Simulation summary

Task: estimate the r²SCAN+rVV10 result for the polar Pca2₁ phase of ZrO2 with 12.5 cat.% Sc and 6.25 cat.% Mo (fully relaxed (zero stress), one Zr26Sc4Mo2O64 SQS realization, single ferroelectric domain, Voigt axes 1 ∥ long lattice vector and 3 ∥ P counted from fluorite) (remark: not checked against measurements).
Answer: elastic constant C44 81 GPa, elastic constant C55 72 GPa and elastic constant C66 109 GPa